According to PBEsol + Landauer transport, O at the asymmetric 31° grain boundary (-5 -3 4)/(-3 2 1) in θ-CuAl2 (energetically lowest configuration sampled, 3.63 solute atoms per square nanometre) (remark: the same calculation in r2SCAN missed its lab check on pure metals' clean boundaries; the solute changed the boundary's structure) has an impurity-induced excess boundary resistance (resistance × area) of 0.377 fΩ m², a RA product of 1.31 fΩ m², an average reflection probability R for electrons incident from the (-5 -3 4) grain of 56.9 %, an average reflection probability R for electrons incident from the (-3 2 1) grain of 55.5 % and an area-normalized Landauer conductance of 0.4292 ×10¹⁵ S/m².
According to rev-vdW-DF2, the reaction Ru(chd)* → Ru* + chd* on Ru/Si-terminated CsCl-type RuSi(110) (chd: 1,3-cyclohexadiene) (remark: this method missed its lab check; only an estimate, as no saddle converged) has an E_a from the adsorbed reactant of 2.00 eV.
At the DD-r2SCAN level, the V_Hf–V_O pair in ordered Hf0.5Zr0.5O2 (#7) (ordered alloy, lowest-energy configuration for each charge state) (remark: not checked against measurements) shows a relaxation volume ΔV_rel of the -2 charge state, Fermi energy at the valence band edge of 6.0 Å^3, a relaxation volume of the defect with charge -2, electron chemical potential at the CBM of 1.7 Å^3, a strain derivative of the defect formation energy, dE_f/dε, for biaxial tension in the (001) plane, q = -2, E_F at the VBM of -6 meV/% and a strain coefficient of the formation energy for uniaxial stress along [100], tension positive, charge state q = -2, E_F = VBM of 26 meV/%.
At the ωB97X-D3(BJ) level, gaseous MoCl4I (name: tetrachloroiodomolybdenum) shows a maximum Hirshfeld spin population ρ_s(Cl) of 0.08 and a Hirshfeld atomic spin population of iodine of 0.03.
According to LDA on rescaled PBEsol geometries, the [011]-oriented step edge on the aluminum-terminated (100) face of ruthenium monoaluminide (#221) (unreconstructed, one layer high, from the vicinal (5 -1 1) surface with terraces 10.5 Å wide, second lowest-energy edge termination in PBEsol at midway chemical potentials, whose least coordinated atom is Al with 4 neighbours, with 1 more Al atom per period than the crystal and its terraces would have) (remark: the same calculation in r2SCAN+rVV10 missed its lab check) has a step-edge formation energy per repeat (Δμ at the centre of the window between the elemental limits) of 1863 meV, a step energy per unit length at chemical potentials midway between the pure-element limits of 444.8 meV/Å, a ruthenium-rich step-edge formation energy per repeat (μ_Ru at its pure-element value) of 2491 meV and an aluminum-rich step-edge formation energy per repeat (μ_Al at its pure-element value) of 1234 meV.
According to ωB97X-D3(BJ), gaseous SiClBrI⁺ (singlet, cation of: bromochloroiodosilyl radical) has an energy of zero-point vibrations of 0.128 eV.
According to r2SCAN+rVV10, a cubic-derived (Fm-3m) HfO2 (110) film with 5 layers of metal ions and vacuum on both sides (clean slab with symmetry constraints) (remark: not checked against measurements; keeps its phase only while its symmetry is held) has a layer-averaged bond length for cation layer 1 (layer 1 outermost, both faces averaged) of 2.107 Å, a layer-averaged bond length for cation layer 2 (layer 1 outermost, both faces averaged) of 2.184 Å and a layer-averaged bond length for cation layer 3 (layer 1 outermost, both faces averaged) of 2.182 Å.
According to unimolecular rate theory on ωB97M-V//PBE0-D3(BJ), gaseous W(C6H6)2 (10 Pa in 100 Pa of N2) (remark: this method missed its lab check on main-group rates; the fastest channel needs a change of spin, so may be far slower; a ground state's spin is unsure) has a log₁₀ k_uni,tot (s⁻¹), upper bound for one-step decomposition at T = 100 °C of -34.4, a log₁₀ k_uni,tot (s⁻¹), upper bound for one-step decomposition at T = 200 °C of -22.9, a log₁₀ k_uni,tot (s⁻¹), upper bound for one-step decomposition at T = 300 °C of -15.5, a log₁₀ k_uni,tot (s⁻¹), upper bound for one-step decomposition at T = 400 °C of -10.2 and a lower bound on the temperature at which the total one-step unimolecular decomposition rate reaches 0.01 s⁻¹ of 660 °C.